DFT results

Formula & System & Method & Remark & Result \\
\hline
V_O–S complex near the a-Al$_{2}$O$_{3}$/a-InGaZnO$_{4}$ interface & 0.2 Å into the amorphous InGaZnO4 from interface 1 & HSE06 & one site in one model; the glass itself may hold the carrier; includes a wider rearrangement of the stack; this method missed its lab check & transition level above valence band of amorphous InGaZnO4 (+4/+2) 2.18 eV \\
missing O atom near the interface of amorphous SiO$_{2}$ with amorphous InGaZnO$_{4}$, atomistic model 2 & 3.4 Å into the amorphous InGaZnO4 from interface 2, at a site bonded to 1 Ga + 1 In + 1 Zn & HSE06 & one site in one model; a metastable level; the glass itself may hold the carrier; this method missed its lab check & transition level above valence band of amorphous InGaZnO4 (+1/0) 2.06 eV; transition level below conduction band of amorphous InGaZnO4 (+1/0) 0.57 eV; transition level above valence band of amorphous SiO2 (+1/0) 2.80 eV; transition level below conduction band of amorphous SiO2 (+1/0) 4.67 eV \\